DFT results

When the (2 0 $\bar{1}$) facet of Na$_{6}$GaGe$_{2}$ in C2/m, No. 12 is calculated with r2SCAN+rVV10 (remark: perhaps lowered by a distortion), the surface energy is 0.24 J/m2.

When the (100) surface of MnPd4 in Cmmm is calculated with DFT (r2SCAN), the surface energy is 1.75 J/m2.